| compound | symmetry | system | method | remark | result |
|---|---|---|---|---|---|
| clean NiAl(110) | - | surface Al atom (bonded to 6 Ni and 4 Al, and to Co of the adsorbate; level with the adsorbate-free surface's top heavy atom) beside intact adsorbed Co(CO)3(NO), coverage 1.08 per nm² | r2SCAN on r2SCAN+rVV10 geometries | - | Bader charge of Al (ground state) 1.71 e; Bader charge of Al (with the core hole, counting its charge) 0.06 e |
| amorphous Al2O3 with 7.2 OH per nm² | - | surface Al atom (bonded to 4 O, and to C of the adsorbate; 1.5 Å below the adsorbate-free surface's top heavy atom) beside intact adsorbed CH2, coverage 0.90 per nm² | r2SCAN on r2SCAN+rVV10 geometries | one small patch, and a learned potential made the glass; the surface is metastable, as it has a lower form; at best metastable, as a reacted form is lower; a bond of the surface opens | Bader charge of Al (ground state) 2.44 e; Bader charge of Al (with the core hole, counting its charge) 2.74 e |
| α-cristobalite SiO₂(101) slab with single (Q3) silanols at a coverage of 4.9 nm⁻² | - | Al atom (bonded to H and 2 C, and to O of the surface) of intact adsorbed AlHMe2, coverage 0.61 per nm² | r2SCAN on r2SCAN+rVV10 geometries | - | Bader charge of Al (ground state) 2.29 e; Bader charge of Al (with the core hole, counting its charge) 2.36 e; adsorbate's gain of Bader electrons with the core hole (which overstates the charge transfer) 0.16 |
| H-free amorphous silicon oxycarbide (9% C) with one extra Al atom | - | charge 0, mean over cells | DFT (r2SCAN) | the glass is a bond-switching model; charge or spin leaves the guest in some cells | Bader charge of Al (at the transition state of migration) 1.04 e; net spin moment (at the transition state of migration) 1 μB; distance from Al to its nearest atom (at the transition state of migration) 1.99 Å; strain energy of the glass (at the transition state of migration) 3.78 eV |
| an extra Al atom in amorphous Ta2N | - | relaxed from the largest voids, mean over sites | DFT (r2SCAN) | a learned potential made the glass | Bader charge of Al (at the easiest hop's saddle) 1.67 e; Bader volume of Al (at the easiest hop's saddle) 7.7 Å³; magnetic moment of Al (at the easiest hop's saddle) 0.0 μB; distance from Al to its nearest atom (at the easiest hop's saddle) 2.00 Å |
| aluminum nitride | - | oxygen-on-nitrogen substitution, charge +1 | DFT (r2SCAN) | - | Bader charge of Al (mean over 4 atoms 2.0 Å from the defect's centre) 2.41 e; Bader charge of N (mean over 3 atoms 3.0 Å from the defect's centre) -2.40 e; Bader charge of N (mean over 8 atoms 3.1 Å from the defect's centre) -2.40 e |
| clean Mo(110) surface | - | Al atom (bonded to 3 C, and to 3 Mo of the surface) of intact adsorbed AlMe3, coverage 0.89 per nm² | r2SCAN on r2SCAN+rVV10 geometries | at best metastable, as a reacted form is lower | Bader charge of Al (ground state) 2.13 e; Bader charge of Al (with the core hole, counting its charge) 1.50 e; adsorbate's gain of Bader electrons with the core hole (which overstates the charge transfer) 1.24 |
| bare amorphous InGaZnO4 | - | Al atom (bonded to 3 C, and to O of the surface) of intact adsorbed AlMe3, coverage 0.86 per nm² | r2SCAN on r2SCAN+rVV10 geometries | one small patch, and a learned potential made the glass; at best metastable, as a reacted form is lower | Bader charge of Al (ground state) 2.34 e; Bader charge of Al (with the core hole, counting its charge) 2.45 e; adsorbate's gain of Bader electrons with the core hole (which overstates the charge transfer) 0.27 |
| TaN(100) (cubic, clean, distorted) | - | Al atom (bonded to 3 Cl, and to N of the surface) of intact adsorbed AlCl3, coverage 0.65 per nm² | r2SCAN on r2SCAN+rVV10 geometries | the thin slab distorts; the surface is metastable, as it has a lower form | Bader charge of Al (ground state) 2.38 e; Bader charge of Al (with the core hole, counting its charge) 2.44 e; adsorbate's gain of Bader electrons with the core hole (which overstates the charge transfer) 0.61 |
| O/TiN(111) (1 ML in bulk-continuation N sites, 1/3 of the O present as OH) | - | Al atom (bonded to 2 C and Cl, and to O of the surface) of intact adsorbed AlMe2Cl, coverage 1.08 per nm² | r2SCAN on r2SCAN+rVV10 geometries | an idealized termination | Bader charge of Al (ground state) 2.35 e; Bader charge of Al (with the core hole, counting its charge) 2.50 e; adsorbate's gain of Bader electrons with the core hole (which overstates the charge transfer) 0.31 |
| clean RuAl(110) | - | surface Al atom (bonded to 6 Ru and 3 Al, and to F of the adsorbate; level with the adsorbate-free surface's top heavy atom) beside reacted ClF3 (split into Cl (on Al and Ru), F (on Al and Ru) and 2 × F (on Al)), coverage 1.00 per nm² | r2SCAN on r2SCAN+rVV10 geometries | other products may be lower | Bader charge of Al (ground state) 1.99 e; Bader charge of Al (with the core hole, counting its charge) 0.85 e |
| clean Al(111) surface | - | surface Al atom (bonded to 9 Al, and to Mo of the adsorbate; 1.5 Å below the adsorbate-free surface's top heavy atom) beside the adsorbed product of the step MoCl4* → MoCl3* + Cl* (earlier: MoCl5 dissociates at its bond to Cl), coverage 0.91 per nm² | r2SCAN on r2SCAN+rVV10 geometries | the product may have lower forms | Bader charge of Al (ground state) 0.56 e; Bader charge of Al (with the core hole, counting its charge) -0.96 e |
| iridium | No. 225 | substitutional aluminum atom | DFT (r2SCAN) | - | Bader charge of Al 2.32 e; magnetic moment of Al 0.0 μB; relaxation volume -0.7 Å³; shortest Al-Ir distance 2.71 Å |
| one Al atom on free-standing monolayer GaS with one S vacancy in the upper face | - | where it lands from below | r2SCAN+rVV10 | - | Bader charge of Al 0.89 e; Hirshfeld moment of Al 0.00 μB; net spin moment 1 μB; shortest Al-S distance 2.65 Å |
| an extra Al atom in amorphous Ru72B28 | - | relaxed from the largest voids, mean over sites | DFT (r2SCAN) | a learned potential made the glass | Bader charge of Al (at rest) 2.13 e; Bader volume of Al (at rest) 4.8 Å³; magnetic moment of Al (at rest) 0.0 μB; distance from Al to its nearest atom (at rest) 2.24 Å |
| Al interstitial in hydrogenated amorphous silicon carbonitride (a-SiCN:H, 21 at.% H) | - | charge +1, mean over cells' lowest sites | DFT (r2SCAN) | the glass is a bond-switching model; the guest binds to a flaw of the glass in some cells | Bader charge of Al 2.45 e; net spin moment 0 μB |